r²SCAN ΔSCF predicts that the nearest metal to an H on metal at an O vacancy holding one H (charge +1) in low-density a-InGaZnO₄ (ρ = 4.75 g/cm³) (remark: not checked against measurements; a learned potential made the glass; without the cell's charged background, about 0.2 eV higher per unit of positive charge; some sites include a lasting rearrangement of the glass) has a core-level Ga 2p binding-energy shift (relative to its element's mean in the defect-free film, mean over 13 sites where that is Ga) of 0.33 eV, a core-level Ga 2p binding-energy shift (relative to its element's mean in the defect-free film, lowest of 13 sites where that is Ga) of -0.10 eV and a core-level Ga 2p binding-energy shift (relative to its element's mean in the defect-free film, highest of 13 sites where that is Ga) of 0.93 eV.
r2SCAN gives TaSi₂ (tantalum disilicide) [P6₂22, no. 180] (C40 phase, pure shear stress on the (0001) plane in the [01-10] direction) a true shear stress (at 1.4% shear strain) of 2.11 GPa, a true shear stress (at 3.5% shear strain) of 5.24 GPa, a true shear stress (at 7% shear strain) of 10.3 GPa, a true shear stress (at 10.5% shear strain) of 14.9 GPa, a true shear stress (at 14% shear strain) of 18.8 GPa and a true shear stress (at 17.5% shear strain) of 21.5 GPa.
r2SCAN gives an O atom (bonded to 3 In and 1 Ga; 2.76 Å from the defect) at an O vacancy holding one H (charge +1; as H on metal; the missing O was bonded to 2 In and 2 Ga; nearest metals Ga at 1.6 Å, In at 2.2 Å, In at 2.3 Å, Ga at 2.6 Å and Ga at 3.6 Å) in amorphous oxide of In and Ga in the atomic ratio 1:1 (remark: such values missed their lab check; a learned potential made the glass) a quadrupole coupling C_Q of ¹⁷O of -1.77 MHz and a field-gradient asymmetry η of 0.67.
r²SCAN+rVV10 gives the reaction Al-N-H* + AlCl3 → Al-N-AlCl2* + HCl (next cycle's ligand exchange; following N-H* + AlMe3 → N-AlMe2* + CH4 and then N-AlMe2* + NH3 → N-AlMe(NH2)* + CH4 and then N-AlMe(NH2)* + NH3 → N-Al(NH2)2* + CH4; the grafted Al is bonded to one N and two NH2 of the surface) on β-Si₃N₄(0001) surface with 6.0 NH₂/nm² and 6.0 NH/nm² (1.50 nm² supercell) a highest occupied level of the slab (before the step, relative to vacuum) of -4.43 eV, a lowest unoccupied level of the slab (before the step, relative to vacuum) of -0.80 eV, a highest occupied level of the slab (after the step, with any gaseous product gone, relative to vacuum) of -5.57 eV and a lowest unoccupied level of the slab (after the step, with any gaseous product gone, relative to vacuum) of -1.68 eV.